DFT results

1. ZnCdS2 (space group R3m, rhombohedral), +1.12% shear strain between [11-20] and [1-100]: Stillinger-Weber (force field) energy relative to the unstrained cell 0.384 meV/atom, shear stress 0.475 GPa
2. InGaAl2O6 (space group Cm), -3% biaxial strain in the (010) plane: r2SCAN energy relative to the unstrained cell 21.58 meV/atom, mean in-plane stress, positive in tension -10.78 GPa
3. SnSiO4 (space group Cmmm, orthorhombic), -3% biaxial strain in the (001) plane: PBE+D3(BJ) energy relative to the unstrained cell 24.14 meV/atom, mean in-plane stress, positive in tension -13.26 GPa
4. Cd2SSe (space group Pm, monoclinic), -0.5% uniaxial strain along [100]: PET-MAD-S 1.6 (machine-learned potential) energy relative to the unstrained cell 0.096 meV/atom, uniaxial stress, positive in tension -0.228 GPa
5. Zr2PbBaO6 (space group Pmm2, orthorhombic), +1.5% biaxial strain in the (100) plane: MACE-MPA-0 (machine-learned potential) energy relative to the unstrained cell 5.106 meV/atom, mean in-plane stress, positive in tension 3.340 GPa
6. β-FeB (space group Pnma), +2.4% biaxial strain in the (100) plane, other dimensions held: PBE (remark: doubtful) energy relative to the unstrained cell 18.34 meV/atom
7. anti-Ruddlesden-Popper Ba4Sb2O (space group I4/mmm, tetragonal), -1.5% uniaxial strain along [110]: r2SCAN energy relative to the unstrained cell 1.772 meV/atom, uniaxial stress, positive in tension -0.976 GPa
8. Sn3TiS4Te4 (space group C2/m, monoclinic), +1.8% shear strain between [100] and [010]: MACE-MPA-0 (machine-learned potential) energy relative to the unstrained cell 0.383 meV/atom, shear stress 0.238 GPa
9. Sn2Hf2S7Se (space group Cm, monoclinic), +2% biaxial strain in the (001) plane: SevenNet-0 (machine-learned potential) energy relative to the unstrained cell 4.251 meV/atom, mean in-plane stress, positive in tension 1.373 GPa
10. Al2Ga3InN6 (space group P3m1, trigonal), +2% biaxial strain in the (11-20) plane: PET-MAD-S 1.6 (machine-learned potential) energy relative to the unstrained cell 10.75 meV/atom, mean in-plane stress, positive in tension 7.254 GPa
11. Ga8In2As5Sb5 (space group Cm, monoclinic), -1% biaxial strain in the (001) plane: PET-OMat-S (machine-learned potential) energy relative to the unstrained cell 1.714 meV/atom, mean in-plane stress, positive in tension -0.987 GPa
12. defect chalcopyrite zinc indium telluride, +1% biaxial strain in the (001) plane: LDA energy relative to the unstrained cell 0.934 meV/atom, mean in-plane stress, positive in tension 0.478 GPa
13. 8H-carborundum (space group P63mc, hexagonal), -0.75% uniaxial strain along [11-20]: MACE-MPA-0+D3(BJ) (machine-learned potential) energy relative to the unstrained cell 0.746 meV/atom, uniaxial stress, positive in tension -3.094 GPa
14. GaAlIn2As4 (space group Pm, monoclinic), +1% uniaxial strain along [100]: SevenNet-l3i5 (machine-learned potential) energy relative to the unstrained cell 0.564 meV/atom, uniaxial stress, positive in tension 0.688 GPa
15. Au2Cs2Br3Cl3 (space group Fmm2, orthorhombic), -3.6% biaxial strain in the (100) plane, other dimensions held: PBE (remark: doubtful) energy relative to the unstrained cell 8.950 meV/atom
16. InGaAlN3 (space group P3m1), -1.5% biaxial strain in the (0001) plane: PBEsol energy relative to the unstrained cell 6.290 meV/atom, mean in-plane stress, positive in tension -5.410 GPa
17. anti-NiAs-type niobium mononitride, +2% uniaxial strain along [0001]: MACE-MPA-0 (machine-learned potential) energy relative to the unstrained cell 5.818 meV/atom, uniaxial stress, positive in tension 8.659 GPa
18. TiZrBa2O6 (space group Fm-3m, cubic), -1.5% uniaxial strain along [111]: CHGNet 0.3.0 (machine-learned potential) energy relative to the unstrained cell 1.839 meV/atom, uniaxial stress, positive in tension -2.727 GPa
19. ZnAuMn2 (space group P4/mmm, tetragonal), +0.75% uniaxial strain along [110]: SevenNet-0 (machine-learned potential) (remark: not the ground state) energy relative to the unstrained cell 0.225 meV/atom, uniaxial stress, positive in tension 0.608 GPa
20. cubic perovskite potassium magnesium trifluoride (space group Pm-3m, cubic), +2.4% biaxial strain in the (001) plane: PBE energy relative to the unstrained cell 5.275 meV/atom, mean in-plane stress, positive in tension 2.940 GPa
21. Mg3ZnO4 (space group C2/m), -1.2% biaxial strain in the (001) plane: PBEsol energy relative to the unstrained cell 3.164 meV/atom, mean in-plane stress, positive in tension -4.295 GPa
22. Ti2CaBaO6 (space group P4/mmm, tetragonal), +2.25% shear strain between [110] and [001]: PBEsol energy relative to the unstrained cell 1.725 meV/atom, shear stress 2.077 GPa
23. SrTiO3 (strontium titanium oxide) (space group R3m, rhombohedral), +0.75% biaxial strain in the (11-20) plane: rev-vdW-DF2 energy relative to the unstrained cell 1.297 meV/atom, mean in-plane stress, positive in tension 2.239 GPa
24. Sn3ZrS8, freestanding sheet, +1.5% uniaxial strain in its plane, at right angles to a shortest lattice vector: MACE-MPA-0 (machine-learned potential) energy relative to the unstrained cell 1.749 meV/atom, uniaxial stress, positive in tension 0.920 N/m
25. Al3As2PO12 (space group C2, monoclinic), -0.8% uniaxial strain along [001]: CHGNet 0.3.0 (machine-learned potential) energy relative to the unstrained cell 0.135 meV/atom, uniaxial stress, positive in tension -0.368 GPa
26. anatase titania, -0.75% uniaxial strain along [001]: PBE energy relative to the unstrained cell 0.267 meV/atom, uniaxial stress, positive in tension -0.799 GPa
27. Mg2GeZnS4 (space group P4mm), +1.5% shear strain between [100] and [001]: PET-OMAD-S (machine-learned potential) energy relative to the unstrained cell 0.505 meV/atom, shear stress 0.616 GPa
28. ZrSn3C4 (space group P-43m), +1.5% uniaxial strain along [001], other dimensions held: SevenNet-0 (machine-learned potential) energy relative to the unstrained cell 2.306 meV/atom, uniaxial stress, positive in tension 2.974 GPa
29. TlScS2 (space group P63/mmc, hexagonal), +1% biaxial strain in the (10-10) plane: PBEsol energy relative to the unstrained cell 1.587 meV/atom, mean in-plane stress, positive in tension 1.131 GPa
30. ZnO (zinc(II) oxide), +3% biaxial strain in the (0001) plane, other dimensions held: PBEsol energy relative to the unstrained cell 17.85 meV/atom, mean in-plane stress, positive in tension 8.799 GPa
31. Ti2ZrBa3O9 (space group Cmm2, orthorhombic), +0.8% biaxial strain in the (100) plane: rigid-ion Morse (force field) (remark: doubtful) energy relative to the unstrained cell 1.812 meV/atom, mean in-plane stress, positive in tension 2.677 GPa
32. Cd3MgS4 (space group R3m, rhombohedral), +0.8% uniaxial strain along [0001]: MACE-MPA-0 (machine-learned potential) energy relative to the unstrained cell 0.324 meV/atom, uniaxial stress, positive in tension 0.518 GPa